Simulation summary

SevenNet-l3i5 (machine-learned potential) predicts that Ni₂GeSi (No. 26) has a softest optical mode frequency at q = 0 (negative if unstable) of 114.8 cm^-1.
DFT-PBE predicts that Sc₅InN₆ (No. 10) (under uniaxial strain of +2% in the [010] direction, other dimensions fixed) has a softest optical mode frequency at q = 0 (negative if unstable) of 112.7 cm^-1.
SevenNet-l3i5 (machine-learned potential) gives CuAu-type CuInSe₂ a softest optical mode frequency at q = 0 (negative if unstable) of 49.63 cm^-1.
DFT-PBEsol gives tetragonal PdO a softest optical mode frequency at q = 0 (negative if unstable) of 154.4 cm^-1.
PET-MAD-S 1.6 (machine-learned potential) predicts that R8 Si has a softest optical mode frequency at q = 0 (negative if unstable) of 142.8 cm^-1.
MACE-MPA-0 (machine-learned potential) gives delafossite CuInO₂ a softest optical mode frequency at q = 0 (negative if unstable) of 112.0 cm^-1.
As measured, H2O (ice, P63/mmc) has an electronic permittivity of 1.72 (optical value). PBE+D3(BJ) predicts that ice VIII (H₂O) has a softest optical mode frequency at q = 0 (negative if unstable) of 191.1 cm^-1 and an average electronic part of the relative permittivity of 2.446.
RPBE predicts that antifluorite Na₂S ((001)-plane biaxial strain: -0.8%) has a softest optical mode frequency at q = 0 (negative if unstable) of 189.8 cm^-1.
MACE-MPA-0 (machine-learned potential) gives Li₂PbNAs (No. 123) ((001)-plane biaxial strain: -0.5%) a softest optical mode frequency at q = 0 (negative if unstable) of -60.35 cm^-1.
DFT-PBEsol predicts that CuPt-type InGaAs₂ ((0001) in-plane biaxial strain of +4.5%, no out-of-plane cell relaxation) has a softest optical mode frequency at q = 0 (negative if unstable) of 50.66 cm^-1.
DFT-r2SCAN gives KLaRu₂O₆ (No. 38) ((001)-plane biaxial strain: +3.6%) a softest optical mode frequency at q = 0 (negative if unstable) of 96.27 cm^-1.
Tersoff (force field) predicts that GeSi₅ (No. 156) (under an applied pressure of 3 GPa) has a softest optical mode frequency at q = 0 (negative if unstable) of 116.0 cm^-1.
DFT-PBE predicts that a sheet of HfS2 (+3% uniaxial strain in its plane, at right angles to a shortest lattice vector) has a softest optical mode frequency at q = 0 (negative if unstable) of 136.8 cm^-1.
MACE-MPA-0 (machine-learned potential) gives Cd₂SSe (No. 166) a softest optical mode frequency at q = 0 (negative if unstable) of 37.43 cm^-1.
PBE+D3(BJ) predicts that Mg2ZnCl6 (C2/m) has a softest optical mode frequency at q = 0 (negative if unstable) of 84.43 cm^-1, an average electronic part of the relative permittivity of 3.098 and an isotropically averaged refractive index n(λ → ∞) of 1.760.
MACE-MPA-0 (machine-learned potential) predicts that In2GaAlO4 (P-3m1) has a softest optical mode frequency at q = 0 (negative if unstable) of 43.00 cm^-1.